DFT results

Calculations on LiBa2OsN4 (P21/m) with DFT (r2SCAN) yield a plasma energy ħω_p of 0.98 eV, a vF,rms of 1.51 ×10⁵ m/s, a figure of merit ρ0λ of 86.4 ×10⁻¹⁶ Ω m², a minimum plasma energy ħω_p of 0.45 eV, a highest plasma frequency ωp in any direction of 1.29 eV and a resistivity–mean free path product along the best axis of 48.6 ×10⁻¹⁶ Ω m².